c-BN, iron atom occupying a boron lattice site (FeB), spin-5/2 center with charge 0 and near-T$_{d}$ symmetry by PBEsol on HSE06 geometries → integrated spin density summed over all B sites 0.26 electrons, integrated spin density summed over all Fe sites 3.62 electrons, integrated spin density summed over all N sites 1.12 electrons